At the DFT-r2SCAN level, AlN (F4̄3m) (tensile loading in the [110] direction, uniaxial stress state) shows an initial modulus of elasticity of 343 GPa.